Q: What does PBE0-D3(BJ)//ωB97X-D3(BJ) give for the reaction Si3Cl8(g) + e⁻ → SiCl3SiCl2SiCl2⁻(g) + Cl(g) (parent molecule: octachlorotrisilane) (remark: not checked against measurements)?
A: The 0 K thermochemical threshold energy is 1.33 eV.

Q: What does B2GP-PLYP-D3(BJ)//ωB97X-D3(BJ) give for the gas-phase dissociative ionization e⁻ + SiClBr3 → SiBr3 + Cl⁺ + 2 e⁻ (remark: not checked against measurements)?
A: The 0 K thermochemical threshold energy is 17.30 eV.

Q: What does ωB97M-V//ωB97X-D3(BJ) give for the gas-phase DI process e⁻ + W(C2H4)(CO)5 → 2e⁻ + W(CO)5⁺ + C2H4 (remark: not checked against measurements; far from the other functionals)?
A: The 0 K thermochemical threshold energy is 9.38 eV.

Task: estimate the ωB97M-V//ωB97X-D3(BJ) result for the gas-phase ion-pair formation e⁻ + PH2(OMe) → PH2⁻ + OCH3⁺ (rearranged) + e⁻ (remark: not checked against measurements).
Answer: 0 K thermochemical threshold energy 9.32 eV

Task: estimate the r²SCAN-D4//ωB97X-D3(BJ) result for the gas-phase dissociative ionization e⁻ + InMe3(NCMe) → InMe3 + MeCN⁺ + 2 e⁻ (NCMe: acetonitrile) (remark: not checked against measurements).
Answer: 0 K thermochemical threshold energy 12.15 eV

Task: estimate the ωB97M-V//ωB97X-D3(BJ) result for the gas-phase ion-pair dissociation e⁻ + AsOF3 → AsF3⁺ + O⁻ + e⁻ (remark: not checked against measurements; unsure, as CCSD(T) disagrees).
Answer: 0 K thermochemical threshold energy 13.46 eV

Q: What does r²SCAN-D4//ωB97X-D3(BJ) give for the gas-phase ion-pair formation e⁻ + Zr(NMe2)(OH) → Zr(OH)⁺ + NMe2⁻ + e⁻ (remark: not checked against measurements; a ground state's spin is unsure)?
A: The 0 K thermochemical threshold energy is 9.33 eV.

Q: What does PBE0-D3(BJ)//ωB97X-D3(BJ) give for the gas-phase dissociative electron attachment e⁻ + Se(SiMe3) → Se + SiMe3⁻ (remark: not checked against measurements)?
A: The 0 K thermochemical threshold energy is 2.73 eV.

Task: estimate the PBE0-D3(BJ)//ωB97X-D3(BJ) result for the gas-phase dissociative electron attachment e⁻ + Ir(NMe2) → Ir + NMe2⁻ (remark: not checked against measurements).
Answer: 0 K thermochemical threshold energy 2.32 eV

Q: What does CCSD(T)//ωB97X-D3(BJ) give for the gas-phase dissociative electron attachment e⁻ + AlH3(SMe2) → AlH2(SMe2) + H⁻ (remark: not checked against measurements)?
A: The 0 K thermochemical threshold energy is 2.94 eV.

Task: estimate the ωB97M-V//ωB97X-D3(BJ) result for e + C2H5Br → H + CH3CHBr+ + 2e (dissociative ionization, gas phase) (parent molecule: bromoethane).
Answer: 0 K thermochemical threshold energy 11.86 eV

Q: What does r²SCAN-D4//ωB97X-D3(BJ) give for the gas-phase dissociative ionization e⁻ + Te(SiMe3) → Te + SiMe3⁺ + 2 e⁻ (remark: not checked against measurements)?
A: The 0 K thermochemical threshold energy is 9.14 eV.